{"formula": "antifluorite dirubidium oxide", "xc": "LDA (VWN)", "computed smallest direct gap [eV]": 1.948}